Computed values

- monoclinic Ba3MoO6 (No. 12): GW (G0W0@r²SCAN) calculated band gap 3.60 eV
- monoclinic MnNbO4 (No. 6): HSE06 calculated band gap 3.26 eV
- V3OF11 (P1): HSE06 calculated band gap 3.51 eV
- rhombohedral MnSnF6 (No. 148): HSE06 calculated band gap 4.07 eV
- monoclinic NiP2 (No. 15): HSE06 calculated band gap 1.21 eV [experimental value: band gap 0.5 eV (monoclinic, polycrystal, thermal gap extrapolated to 0 K, resistivity vs temperature)]
- tetragonal LiAg2PSe4 (No. 82): HSE06 calculated band gap 1.92 eV
- monoclinic Rb2Sb4S7 (No. 14): r²SCAN+rVV10 calculated band gap 1.46 eV
- Na4MnTeO6 (C2): HSE06 calculated band gap 2.67 eV
- tetragonal PaPuGe2O8 (No. 119): r2SCAN calculated band gap 0.36 eV
- K4La3NpTe8 (R-3m): HSE06 calculated band gap 1.75 eV
- monoclinic C8H10BrN3O2 (No. 9): HSE06 calculated band gap 3.13 eV
- monoclinic MnAu2Zn2 (No. 12): r2SCAN calculated band gap 0.00 eV